First-principles data

Compound, Symmetry, Case, Functional, Remark, Result
CuAgAs2S2, Pmn21, "(001) in-plane biaxial strain of +1%, no out-of-plane cell relaxation", GGA-PBE, -, density of states within about 0.4 eV of the Fermi energy 0.099 states/eV per atom; energy difference ΔE with respect to the unstrained lattice 1.631 meV per atom; avg. in-plane stress (+ = tension) 1.165 GPa
GaSc2AlB2N6, Cm, +2% uniaxial strain along [100], GGA-PBE, -, unit-cell edge length a 10.81 Å; b lattice parameter 2.973 Å; c-axis length 8.060 Å; mass per unit volume 3.806 g/cm^3; nearest-neighbor distance averaged over all atoms 1.739 Å; shortest center-to-vertex distance in the Sc coordination polyhedron 2.028 Å
Ca4GeBr4, P-43m, -, PET-OMat-S (machine-learned potential), without LO-TO splitting, highest-frequency Γ mode without LO–TO splitting 212 cm-1
CsK, Pm-3m, "-3% biaxial strain in the (001) plane, other dimensions held", PET-OMat-S (machine-learned potential), without LO-TO splitting, highest-frequency Γ mode without LO–TO splitting 65 cm-1
GaInSbAs, P3m1, -, PET-MAD-S 1.6 (machine-learned potential), without LO-TO splitting, highest-frequency Γ mode without LO–TO splitting 238 cm-1
Cd2SeS, Pmn21, +0.5% biaxial strain in the (001) plane, revPBE, -, mean atomic volume 28.4 Å^3/atom
hexagonal close-packed Cd, -, (0001)-plane biaxial strain: +2%, AM05, -, wavenumber of the lowest-lying optical phonon at the Brillouin zone centre (negative if imaginary) 49.41 cm-1
ZrO2, Ccce, on the lattice of TiO2, GGA-PBEsol, doubtful, direction-averaged hole mass mh (harmonic mean) 1.012 m0